DFT results

Pb3Hg3SeTe2S3 (Cm, no. 8) | DFT-PBEsol | energy of mixing from Pb3Hg3SeTe5 and Pb3Hg3SeS5 in the Cm structure: 32.12 meV/atom
Pb3Hg3SeTeS4 (Cm) | hybrid DFT (HSE06) (remark: doubtful: it includes the strain energy of another functional's geometry) | energy of mixing from Pb3Hg3SeTe5 and Pb3Hg3SeS5 in the Cm structure: 27.51 meV/atom